Computed values

An ordered alloy with indium at a site fraction x = 1/8 on the aluminum sublattice of AlN (aluminum nitride) (P63mc) (hexagonal wurtzite, P3m1-symmetric Al7InN8 cell with no net charge, stretched along [0001], free of lateral and shear stress) was studied in HSE06 on r²SCAN geometries (remark: on a coarse k-mesh that may miss the band edges), where its HOMO–LUMO gap at the maximum r2SCAN stress (zero if the dopant introduces carriers) equals 2.97 eV.